DFT results

When Rh diffusing interstitially in tungsten (Pm3̄n, #223) is calculated with RPBE on r2SCAN geometries (remark: the same calculation in r2SCAN missed its lab check), the E_saddle,max − E_sub is 6.84 eV.